Calculations on La on Cu's site in amorphous Cu50Zr50 (mean over sites) with r2SCAN meta-GGA (remark: not checked against measurements; a learned potential made the glass; some hops differ from the host atom's; only 1 site gave a value; sites were chosen for an easy hop of the host's atom) yield an energy gained on bringing a Cu vacancy from far away to a neighbouring site of -0.17 eV.